1. S_O substitutional defect near the interface of amorphous HfO₂ on 1L WS₂, z = 3.0 Å into a-HfO₂ (z = 0 at interface 1), bonding neighbors: 3 Hf: HISS (remark: one site in one model; shallow levels aren't counted; includes a wider rearrangement of the stack; a more oxidized form may be more stable) stable charge with the Fermi level at the VBM of monolayer WS2 4 e, stable charge with the Fermi level at the CBM of monolayer WS2 0.00 e